Computed values

Ba2IrO4 (barium iridium oxide) in I4/mmm, no. 139 / DFT-r2SCAN (remark: the magnetic order is undecided) / magnetic moment: 0.1 μB/atom
Na2US3 (sodium uranium sulfide) in C2/m, no. 12 / DFT-r2SCAN (remark: the magnetic order is undecided) / magnetic moment: 0.3 μB/atom
intermetallic Y4Bi3 in I-43d, no. 220 / r²SCAN+rVV10 / magnetic moment: 0.4 μB/atom
CaLaPt2P2 (calcium lanthanum platinum phosphide) in P-3m1, no. 164 / DFT-r2SCAN / magnetic moment: 0.0 μB/atom
Na2Ca3I8 in C2/m / DFT-HSE06 / magnetic moment: 0.0 μB/atom
Sc5AsS5 in C2/m, no. 12 / DFT-r2SCAN / magnetic moment: 0.0 μB/atom
Sc6ReO12 in R-3 / DFT-r2SCAN (remark: the magnetic order is undecided) / magnetic moment: 0.1 μB/atom
Sr2ZnGeSi2 in Pmm2 / r²SCAN+rVV10 / magnetic moment: 0.0 μB/atom
YPdF6 in P-1 / r²SCAN+rVV10 / magnetic moment: 0.0 μB/atom
Ba3TaAs3O in Pnma, no. 62 / DFT-r2SCAN / magnetic moment: 0.0 μB/atom
ScRu3Al2 in Cmmm / DFT-PBEsol / magnetic moment: 0.0 μB/atom
Sr2SnSe2S2 in Ama2, no. 40 / r²SCAN+rVV10 / magnetic moment: 0.0 μB/atom
intermetallic CaMg4Ir in Pmma, no. 51 / DFT-PBEsol / magnetic moment: 0.0 μB/atom
Ba2YTaO6 (barium yttrium tantalum oxide) in Fm-3m, no. 225 / DFT-r2SCAN / magnetic moment: 0.0 μB/atom
NaGaTe2 (sodium gallium telluride) in I4/mcm, no. 140 / DFT-HSE06 / magnetic moment: 0.0 μB/atom
NdBi3S6 (neodymium bismuth sulfide) in P21/m, no. 11 / r²SCAN+rVV10 (remark: 4f moments left out) / magnetic moment: 0.0 μB/atom
intermetallic ZrNbRh6 in P63/mmc, no. 194 / DFT-r2SCAN / magnetic moment: 0.0 μB/atom
CuBTeSe in Cc, no. 9 / DFT-r2SCAN / magnetic moment: 0.0 μB/atom
ZnBe3Te4 in P-43m / DFT-r2SCAN / magnetic moment: 0.0 μB/atom
AuSb2 in Pa-3 / optB86b-vdW / magnetic moment: 0.0 μB/atom
Ra2MnTiO5 (radium manganese titanium oxide) in Ima2, no. 46 / r²SCAN+U / magnetic moment: 0.0 μB/atom
BaPd2Al5 in P4mm / DFT-r2SCAN / magnetic moment: 0.0 μB/atom
B2 OsSi / DFT-r2SCAN / magnetic moment: 0.0 μB/atom
CaTi2O4 (calcium titanium oxide) in Cmcm, no. 63 / r²SCAN+U / magnetic moment: 0.0 μB/atom